Calculated properties

Nb2Cd3Sb3P (R3m) | r2SCAN (remark: doubtful: the cell and its end members may not have kept one structure) | enthalpy of mixing ΔH$_{mix}$ from the P-43m end members Nb$_{2}$Cd$_{3}$P$_{4}$ and Nb$_{2}$Cd$_{3}$Sb$_{4}$: -19.69 meV per atom